## ordered Ba$_{0.5}$Ca$_{0.5}$IrO$_{4}$ (C2)
MACE-MPA-0 (machine-learned potential) results
remark: doubtful: the cell and its end members may not have kept one structure
alloy formation enthalpy from the C2/c parent compounds BaIrO$_{4}$ and CaIrO$_{4}$: 15.91 meV/atom